Calculations on a surface Hf atom (bonded to 6 O, and to O of the adsorbate; 1.8 Å below the adsorbate-free surface's top heavy atom) beside intact adsorbed MeOH on hydroxylated (-111) surface of monoclinic HfO2 with 2.3 terminal and 2.3 bridging OH groups per nm² (coverage 0.76 per nm²) with r²SCAN+rVV10 yield a distance from Hf to its nearest bonded O neighbour of 2.06 Å, a maximum Hf–O bond length of 2.25 Å and a bond length between surface Hf and adsorbate O of 2.28 Å.